We ran PET-OMat-S (machine-learned potential) on CoAu2CuSn4 intermetallic (P3m1, #156) (remark: without LO-TO splitting) and found that its highest optical phonon frequency at Γ is 230 cm^-1.
When Se at the Br position (next to 1 Mn) in Rb2MnBr4 (rubidium manganese bromide) (I4/mmm, #139) (1/16 substitution) is calculated with SOGGA11, the total magnetization of the cell is 1 μB and the largest local magnetic moment (spin contribution) is 4.419 μB.
We ran r2SCAN+D3(BJ) on As at the Se position (next to 2 Mg and 2 Zn) in Mg3Zn3S4Se2 (Cm, #8) (1/6 substitution) and found that its total magnetization of the cell is 1 μB and its largest local magnetic moment (spin contribution) is 0.390 μB.
When the (001) surface plane of CaMgGe (calcium magnesium germanide) (Pnma, #62) (t_film = 12.4 Å) is calculated with HSE06, the theoretical E_g is 0.3 eV.
When Au substituting for Si in Si2N2O (Cmc21) (1 in 16) is calculated with r2SCAN+rVV10, the ΔE_sub is 10.6 eV.
When SrMg2Rh2 intermetallic (P4/mbm, #127) is calculated with LDA (remark: doubtful: it includes the strain energy of another functional's geometry), the ΔE_f is -0.3 eV/atom.
We ran HSE06 on Nb8Co intermetallic (I4/mmm, #139) and found that its ΔE_f is 0.0 eV/atom.
We ran r2SCAN on Na2CuAs (sodium copper arsenide) (Cmcm, #63) and found that its lattice parameter along the a axis is 8.804 Å, its cell length b is 7.151 Å and its unit-cell parameter c is 5.266 Å.